{"formula": "amorphous GaZnO_x (Ga/Zn = 1/2)", "case": "Zn atom (bonded to 4 O at 1.90 to 2.08 Å), quenched sample no. 3, free of defects", "xc": "r²SCAN with semicore states", "remark": "such values missed their lab check; a learned potential made the glass", "C_Q (e²qQ/h) of ⁶⁷Zn [MHz]": -22.6}
{"formula": "amorphous GaZnO_x (Ga/Zn = 1/5)", "case": "Zn atom (bonded to 4 O; 3.06 Å from the defect) at interstitial H (charge -1; as H on metal; nearest metals Zn at 1.7 Å, Ga at 1.8 Å, Zn at 2.2 Å, Zn at 3.0 Å and Zn at 3.1 Å)", "xc": "DFT (r2SCAN)", "remark": "such values missed their lab check; a learned potential made the glass; usually not the lowest form at this charge", "C_Q (e²qQ/h) of ⁶⁷Zn [MHz]": 14.5, "η (EFG)": 0.81}